Within GFN1-xTB (tight binding), brookite titanium dioxide (applied [010]–[001] shear of +4.5%) (remark: doubtful) is found to have a m$_e$* of 2.79 m_e. When unstrained TiO2 (anatase, I41/amd) is measured, the electron mass is 1 m_e (single crystal).

AuGaNb (space group No. 194) was studied in HISS, where its theoretical energy gap equals 0.00 eV.